We ran ωB97X-D3(BJ) on the gas-phase ligand exchange Ni(EtCp)2 + Al(CH3)3 → Ni(EtCp)(CH3) + Al(EtCp)(CH3)2 and found that its length of the newly formed Ni–C bond in the first product is 1.95 Å, its Mayer bond order (MBO) of the newly formed Ni–C bond in the first product is 1.04, its q_Ni (Hirshfeld, product 1) is 0.27 e, its distance between the newly bonded Al and C atoms in the second product is 2.25 Å, its Mayer bond index for the Al-C bond formed in the second product is 1.87 and its partial atomic charge of aluminum in the second product (Hirshfeld method) is 0.48 e.
When the gas-phase protolysis Ni(CH2CHCH2)Cp + HN(CH3)2 → Ni(N(CH3)2)Cp + CH3CHCH2 is calculated with ωB97X-D3(BJ), the internuclear separation of the reacting Ni–C bond in the first reactant is 1.94 Å, the Mayer bond index for the Ni-C bond that reacts in the first reactant is 1.96, the Hirshfeld atomic charge on nickel in reactant 1 is 0.10 e, the d(H–N) of the reacting bond in the second reactant is 1.01 Å and the MBO of the reacting H–N bond in reactant 2 is 0.98.